Calculated properties

With r2SCAN+rVV10, we obtain for one adsorbed B atom on the bare (110) surface of NiAl a d_TS(ad–Ni), shortest, lowest-barrier hop of 1.77 Å, a z_TS − z_top(clean) for the lowest-barrier hop of 1.14 Å, a Bader charge at the transition state of the lowest-barrier hop of -0.79 e and a magnitude of the adatom's Hirshfeld magnetic moment (spin only) at the easiest hop's transition state of 0.00 Bohr magnetons.
Calculations on thermal HfSi ALD on Si-terminated HfSi(210) (b < c < a) using a HfBr4/SiH2I2 pulse sequence (doses: 10 Pa for 2 s then 100 Pa for 10 s, with 5 s purges) with a mean-field microkinetic model on optB88-vdW//rev-vdW-DF2 (worse than guessing on published processes) (remark: this model missed its lab check; some by-products' volatility is assumed; no growth of HfSi; that may be false, as this functional puts deposition too far uphill) yield a net Hf loading per cycle at T = 400 °C of 0.00 atoms/nm² and a net Si loading per cycle at T = 400 °C of 0.00 atoms/nm².
With one-shot HSE06 on r2SCAN+rVV10 orbitals and geometries, we obtain for an unsupported 2-cation-layer (010) slab cleaved from ferroelectric o-ZrO2 (Pca21) (polar axis c, with 2 H2O taken up on each face per 27 Å² cell) (remark: not checked against measurements) a total energy referenced to the bulk monoclinic (P21/c) crystal and isolated H2O molecules at T = 0 K of 21.6 meV per cation.
With rev-vdW-DF2, we obtain for the band of the O-H stretch of hydrogen-bonded OH bonded to Ga and In (one mode per cell) at the reacting site after the step O-AlCl2* + H2O → O-AlCl(OH)* + HCl (earlier: AlCl3 monomer binds at O-H and loses Cl as HCl) on a-InGaZnO4 surface at a coverage of 6.9 OH/nm² (1.2 nm² cell) (remark: one small patch, and a learned potential made the glass; the product may have lower forms) a ⟨d⟩ of the stretching bonds of 1.002 Å.
Calculations on a Si atom (bonded to 3 Si at 2.33 to 2.47 Å; 3.8 Å from the defect's centre; 4.3 Å into the Si from the interface) at a Si vacancy (charge 0; 4.6 Å into the Si from the interface) in a stack of HfO2 on Si(001) with r2SCAN ΔSCF on HSE06 geometries (remark: atoms' shifts narrowly missed their lab check; one small model of the interface; atoms move off their sites; the defect has rebonded away from its first site; the frozen core made Si's shifts 12% too large in test molecules) yield a Si 2p binding energy minus its mean over interior atoms of the silicon without the defect of 0.32 eV.
Calculations on the band of the bend of OH bonded to Hf and Si (mixed with the Si-O stretch of OH bonded to Si; one mode per cell) at the reacting site before the step O-Hf(OMe)3* + H2S → O-Hf(OMe)2(SH)* + MeOH (earlier: Hf(OMe)4 monomer binds at O-H and loses OMe as MeOH) on α-cristobalite SiO2(101) slab bearing 4.9 single silanols (≡Si-OH) per square nanometer of surface (1.6 nm² cell) with rev-vdW-DF2 (remark: not checked against measurements) yield an IR intensity per cell from the dynamic dipole normal to the surface of 62 km/mol.
With rev-vdW-DF2, we obtain for the reaction MoH2Cp2* → MoH2(cyclo[CCHCHCHCH])(Cp)* + H* on Mo(321) precovered with 6.6 CO per nm² (1.67 nm² cell) (remark: this method missed its lab check on clean surfaces' barriers; an adsorbate's ring lies on the surface, and has nearly left its metal; the barrier may be too low, as DFT didn't follow the whole path; DFT didn't follow the whole path) an E_a from the adsorbed reactant of 0.46 eV.
With r2SCAN on HSE06 geometries, we obtain for the copper–nitrogen complex (Cu_i–N_O) in monoclinic HfO2 (charge -1, spin 1/2, on the O site with 4 Hf at a mean 2.20 Å, about C1 symmetry, nucleus: O with 4 Hf at 2.06 to 2.34 Å and 1 Cu at 2.24 Å, 2.24 Å from the atom with the most spin) (remark: this charge is never the stable one) a ¹⁷O C_Q of 1.22 MHz and a net unpaired spin inside the atomic Voronoi polyhedron of 0.070 electrons.
With r²SCAN, we obtain for P-for-W substitution in amorphous W4N (mean over sites) (remark: not checked against measurements; a learned potential made the glass; sites were chosen for an easy hop of the host's atom) a dopant–vacancy pair binding energy, adjacent W vacancy, positive if attractive of 0.34 eV, a barrier to jump into a neighbouring W vacancy of 0.53 eV and a difference in vacancy-mediated diffusion activation energy from W self-diffusion, taken as barrier difference less vacancy binding energy of -0.68 eV.
With RPBE//rev-vdW-DF2, we obtain for the reaction Ni(CH3N(CH3)CH2C(CH3)O)(dmap)* → Ni(dmap)* + CH3N(CH3)CH2C(CH3)O* on Al-terminated Ni2Al3(10-11) (dmap: 1-dimethylamino-2-propoxide) (remark: this method puts whole depositions too far uphill; a bond is so stretched that an adsorbate may be little more than its pieces) a ΔE of reaction with adsorbates at infinite separation of -1.60 eV.
With r²SCAN, we obtain for cleavage along the (010) plane of TiSi2 [No. 63] (C49 structure, axes a < c < b, cut between atomic planes 1.57 Å apart, with Si outermost on both sides) a traction at a rigid opening displacement of 0.15 Å of 15.2 GPa, a traction at a rigid opening displacement of 0.3 Å of 24.1 GPa, a traction at a rigid opening displacement of 0.45 Å of 28.2 GPa, a traction at a rigid opening displacement of 0.55 Å of 28.8 GPa, a traction at a rigid opening displacement of 0.6 Å of 28.7 GPa and a traction at a rigid opening displacement of 0.8 Å of 26.1 GPa.
With transition-state theory with Eckart tunneling on r2SCAN-D4//ωB97X-D3(BJ), we obtain for the gas-phase protolysis Rh(EtCp)(cod) + HI → Rh(cod)I + EtCpH (EtCpH: 1-ethylcyclopentadiene, cod: 1,5-cyclooctadiene) (remark: the same calculation in ωB97M-V missed its lab check on rates) a log₁₀ of the rate coefficient in cm³ molecule⁻¹ s⁻¹ at 100 °C in the high-pressure limit of -16.6, a log₁₀ of the rate coefficient in cm³ molecule⁻¹ s⁻¹ at 200 °C in the high-pressure limit of -16.0, a log₁₀ of the rate coefficient in cm³ molecule⁻¹ s⁻¹ at 300 °C in the high-pressure limit of -15.6 and a log₁₀ of the rate coefficient in cm³ molecule⁻¹ s⁻¹ at 400 °C in the high-pressure limit of -15.3.
With r2SCAN with semicore states, we obtain for an O atom (bonded to 1 In and 2 Ga at 1.78 to 2.25 Å) in a-InGaO (In:Ga = 1:2) (defect-free, quenched sample 4) (remark: such values missed their lab check; a learned potential made the glass) a nuclear quadrupole coupling constant C_Q of ¹⁷O of 4.73 MHz.
Calculations on In on Ga's site next to interstitial H in wurtzite GaN [P63mc] (net spin 1 μB at charge 0 and 0 μB at charge -1, in a metastable form at charge 0) with r²SCAN (remark: one charge is never the lowest (negative U); the pair isn't bound at some charges; such values missed their lab check) yield an emission FWHM at 0 K for hole capture in charge state -1 of 0.38 eV.
Calculations on the magnesium–lanthanum complex (Mg_Al–La_Al) in alpha-Al2O3 [No. 167] (in its lowest form at each charge) with r²SCAN (remark: not checked against measurements) yield a defect relaxation volume for q = 0 of 21.3 Å3.
Calculations on [Sn(C10H12N2O8)(H2O)2]⁰(aq) (square antiprismatic, singlet, ligand bound by 2 amine N and 4 carboxyl O; ligand, in any protonation state: ethylenediaminetetraacetate) with ωB97M-V/SMD//B3LYP-D4 with no outer waters yield a highest occupied molecular orbital (HOMO) energy of -10.119 eV, a LUMO eigenvalue (state may have diffuse character) of 0.093 eV, a solvation energy from a continuum solvent model of -214.7 kJ/mol and a dipole moment μ of 6.25 D.